Calculated properties

1. gaseous LaOBr, name: bromooxolanthanum: G0W0@ωB97X-D3(BJ)//ωB97X-D3(BJ) (remark: not checked against measurements) ionization energy of occupied level 7, counted from the highest, degenerate levels grouped 21.5 eV, ionization energy of occupied level 8, counted from the highest, degenerate levels grouped 22.2 eV, ionization energy of occupied level 9, counted from the highest, degenerate levels grouped 25.9 eV, ionization energy of occupied level 10, counted from the highest, degenerate levels grouped 28.6 eV
2. Ca-doped wurtzite ZnS with Ca on 8.33% of cation sites, zero pressure, single Zn44Ca4S48 SQS realization, uniform (no nucleation or domain walls) switching through the layered hexagonal structure: DFT-LDA (remark: the same calculation in r2SCAN+rVV10 missed its lab check; real films switch at far lower fields) intrinsic coercive field from max. dE/dP along the path, forward switching 34.7 MV/cm, backward intrinsic coercive field (maximum-slope estimate from the switching path) 35.1 MV/cm
3. bare NiAl(110) surface, ordered monolayer of the alcohol C12H26O (R-OH → RO* + ½ H2, R = dodecyl), packing density 3.46 molecules/nm², 2 per supercell: BEEF-vdW on rev-vdW-DF2 geometries (remark: this kind of calculation missed its lab check; such changes were mostly too negative) Φ_coated − Φ_uncoated -1.73 eV
4. C2H6* → C2H5* + H*, Al/Cu-terminated θ-CuAl2(101): harmonic transition-state theory on r2SCAN+rVV10//rev-vdW-DF2 (remark: the same calculation in rev-vdW-DF2 missed its lab check on barriers) log₁₀ of the forward rate constant k_f (s⁻¹) at 200 °C -2.6, log₁₀ of the forward rate constant k_f (s⁻¹) at 300 °C -0.2, log₁₀ of the forward rate constant k_f (s⁻¹) at 400 °C 1.5, log10 k_b (s⁻¹ per site, unit coverages) at 300 °C -0.1, log10 of the reactive sticking coefficient at 300 °C -12.3
5. monoclinic HfO2 (P21/c), Lu on Hf's site next to Zr on Hf's site, charge 0, spin 1/2, about C1 symmetry, nucleus: O with 2 Hf at 2.11 to 2.21 Å and 1 Lu at 2.25 Å, with the most spin: DD-PBE0 on HSE06 geometries ¹⁷O Fermi contact term -40.8 MHz, axial component of the ¹⁷O hyperfine tensor, (A∥ − A_iso)/2 -117 MHz, ¹⁷O nuclear quadrupole coupling e²Qq/h -13.9 MHz, Voronoi spin population of the atom 0.781 electrons
6. GaN, platinum-on-gallium substitution (PtGa), charge state -1, 2 unpaired electrons, free-carrier scattering neglected, defect concentration 1 × 10²⁰ cm⁻³: r2SCAN + T-matrix and Boltzmann transport (remark: this method missed its lab check on dopants that give free carriers; the defect's scattering is probably a little low; leaves out scattering by the defect's spin or reorientation) 300 K lattice thermal conductivity k_⊥c 64.3 W/m·K, c-axis lattice thermal conductivity κ_L at room temperature 65.6 W/m·K
7. adsorbate-free β-Si3N4(0001), C atom (in C2H7Si; bonded to 3 H and Si; one of 2 alike) of reacted SiHMe3 (split into C2H7Si (on N and Si) and CH3 (on Si)), θ = 0.67 nm⁻²: r2SCAN ΔSCF on r2SCAN+rVV10 geometries (remark: its lab check passed, but had no case like this; the surface is metastable, as it has a lower form; other products may be lower) binding energy E_b of the carbon 1s level with respect to the vacuum level of the surface without adsorbates (calibrated to one measured line) 289.91 eV
8. zircon-type O4SiZr, lanthanum-on-zirconium substitution paired with a hydrogen interstitial (La_{Zr}–H_{i}), ground-state configuration in each charge state: HSEsol (remark: not checked against measurements) relaxation volume of the defect with charge +2, electron chemical potential at the VBM 18.9 Å^3, defect relaxation volume in charge state +2 at E_F = E_CBM 27.0 Å^3
9. OZn, carbon-on-oxygen substitution (CO), total spin moment of 0 μB in the +4 charge state and 1 μB in the +3 charge state: HSE06 hybrid DFT (remark: the same atoms are lower as another defect; one charge is never the lowest (negative U); an unsure charge correction; such energies were too low in their lab check) vertical absorption energy for exciting an electron from the defect at charge +3 to the conduction band 2.39 eV, photon energy of vertical emission on hole capture at charge +3, if radiative 0.15 eV
10. the aqueous cleavage of the Si-F bond of Si(OH)3-F by water (helped by H3PO4), 3 further explicit waters, etchant at 1 mol/L, associative path: ωB97M-V/SMD//B3LYP-D4 (remark: this method missed its lab check) electronic energy of the post-reaction complex with respect to the separated reactants -23.8 kJ/mol
11. bare (111)-oriented platinum surface, B atom (in B2H3; bonded to 2 H and B, and to 2 Pt of the surface; one of 2 alike) of reacted B2H6 (split into B2H3 (on Pt) and 3 × H (on Pt)), θ = 0.94 nm⁻²: r2SCAN ΔSCF on r2SCAN+rVV10 geometries (remark: not checked against measurements; other products may be lower) B 1s binding energy shift with respect to B bound to 4 H and another B in gaseous B2H6 (adsorbate-free surface's work function added) -2.22 eV, B 1s core-level shift in the initial-state approximation (referenced to B bonded to 4 H and B in gas-phase B2H6, with the pre-adsorption work function added) 1.70 eV, screening contribution to the B 1s binding energy shift with respect to B bound to 4 H and B in gaseous B2H6 (adsorbate-free surface work function added) -3.92 eV
12. 2L GaS in the parallel AbbA BccB structure, -2% in-plane biaxial strain, sites labeled bottom to top, uppercase for anions and lowercase for cations: HSE06 on r2SCAN+rVV10 geometries (remark: not checked against measurements) computed band-gap energy 3.05 eV